Crystal	Symmetry	Case	Theory	Remark	Result
tetragonal GeS2	P42/nmc, No. 137	tantalum-on-germanium substitution (Ta_Ge), on 1 of 8 sublattice sites	r2SCAN+D3(BJ)	doubtful	total spin magnetic moment of the cell 0.111 μB; highest spin magnetic moment among all atomic sites 0.044 μB
Ge2Sb4Se3Te5	Cm	As substituting for Te (site 5 of 5), 1 in 15	r2SCAN+rVV10	-	substitution energy 0.26 eV
V2ReMoS8	Pmm2	neutral S vacancy (next to 2 Re and 1 V), 24-atom cell, from the pure elements	r2SCAN+rVV10	-	ΔE_f 3.18 eV
Sc3RuRh2Ga3	P-62m	neutral Ga vacancy, 27-atom cell, from the pure elements	r2SCAN	-	ΔE_f 2.35 eV
LuPb2	I4/mmm	(100) surface, 11.5 Å film	vdW-DF2	-	density of states within about 0.2 eV of the Fermi energy 0.919 states/eV per atom
rhombohedral RhOsBa2O6	R-3, No. 148	-	r2SCAN	-	net spin moment 0.29 μB/atom
tetragonal Pd9Mg2Ca	P4/mmm, No. 123	nickel-on-palladium substitution (Ni_Pd) (site 3 of 4), on 1 of 18 sublattice sites	r2SCAN	-	density of states within about 0.4 eV of the Fermi energy 0.736 states/eV per atom; spin polarisation near the Fermi level -14.43 %; total spin magnetic moment of the cell 2.31 μB; highest spin magnetic moment among all atomic sites 0.958 μB
orthorhombic Zn3Mg2S5	Imm2, No. 44	-	HSE06	-	computed lowest direct bandgap 3.636 eV
HfSeTe	-	nanosheet	HSE12s	doubtful	conduction band minimum below the vacuum level 4.79 eV
monoclinic In5NP3As(010) slab	Cm, No. 8	6.1 Å thin film	HSE06	-	computed band gap E_g 1.50 eV
rhombohedral ZnPdMgSr	R3m, No. 160	potassium-on-strontium substitution (K_Sr), on 1 of 13 sublattice sites	r2SCAN+SOC	doubtful: it includes the strain energy of another functional's geometry	substitution energy 1.16 eV
Ca5Al4	C2/m	Si substituting for Al (next to 1 Al), 1 in 16	SG4	doubtful: it includes the strain energy of another functional's geometry	substitution energy -0.88 eV
rhombohedral Pb4S3Se	R-3m, No. 166	neutral lead-site vacancy (V_Pb) (next to 6 S), relative to the pure elements, supercell of 32 atoms	r2SCAN+rVV10	-	ΔE_f 2.66 eV
monoclinic Sn3ZrS7Se	Pm, No. 6	-	HSE06+D3	-	computed lowest direct bandgap 1.621 eV
tetragonal Ti5Se4(001) slab	I4/m, No. 87	3.4 Å thin film	HSEsol	-	conduction band minimum below the vacuum level 3.64 eV
NaCl-type InSe	-	tungsten-on-indium substitution (W_In), on 1 of 16 sublattice sites	HSE06	doubtful: it includes the strain energy of another functional's geometry	substitution energy 1.70 eV